With r²SCAN+rVV10, we obtain for Er₅Si₃ in P6₃/mcm a largest principal plasma frequency of 1.95 eV and a plasma frequency anisotropy ωp,max/ωp,mid of 1.0.
Calculations on Sc15Os5C19 in P-1 with r²SCAN+rVV10 yield a largest principal plasma frequency of 3.13 eV and a plasma frequency anisotropy ωp,max/ωp,mid of 3.2.
Calculations on Co₃TbB₂ in P6/mmm with r²SCAN+rVV10 yield a largest principal plasma frequency of 4.49 eV and a plasma frequency anisotropy ωp,max/ωp,mid of 2.2.
Calculations on Nb5Ni4P4 in I4/m with r²SCAN+rVV10 yield a largest principal plasma frequency of 2.60 eV and a plasma frequency anisotropy ωp,max/ωp,mid of 1.1.
Calculations on Os₉Sc₂₇C₃₄ in Cm with r²SCAN+rVV10 yield a largest principal plasma frequency of 3.29 eV and a plasma frequency anisotropy ωp,max/ωp,mid of 3.1.
Calculations on AgO₂ in P3̄m1 with r²SCAN+rVV10 yield a largest principal plasma frequency of 3.44 eV and a plasma frequency anisotropy ωp,max/ωp,mid of 1.0.
With r²SCAN+rVV10, we obtain for Ni₂₀Sm₆As₁₃ in P6̄ a largest principal plasma frequency of 2.81 eV and a plasma frequency anisotropy ωp,max/ωp,mid of 1.9.
Calculations on Sc2OsC2 in Pnma with r²SCAN+rVV10 yield a largest principal plasma frequency of 3.32 eV and a plasma frequency anisotropy ωp,max/ωp,mid of 1.4.
Calculations on HfTb₃S₆ in P2₁/m with r²SCAN+rVV10 yield a largest principal plasma frequency of 1.83 eV and a plasma frequency anisotropy ωp,max/ωp,mid of 1.5.
With r²SCAN+rVV10, we obtain for Dy3ScAlS7 in P63 a largest principal plasma frequency of 1.97 eV and a plasma frequency anisotropy ωp,max/ωp,mid of 3.1.
With r²SCAN+rVV10, we obtain for TaO₂ in C2/m a largest principal plasma frequency of 3.30 eV and a plasma frequency anisotropy ωp,max/ωp,mid of 1.5.
With r²SCAN+rVV10, we obtain for Sc3OsC4 in Immm a largest principal plasma frequency of 5.14 eV.
Calculations on Sc5Os2In4 in Pbam with r²SCAN+rVV10 yield a largest principal plasma frequency of 4.46 eV and a plasma frequency anisotropy ωp,max/ωp,mid of 1.6.
Calculations on Ni₄NbP₁₆ in C2/c with r²SCAN+rVV10 yield a largest principal plasma frequency of 2.01 eV and a plasma frequency anisotropy ωp,max/ωp,mid of 1.2.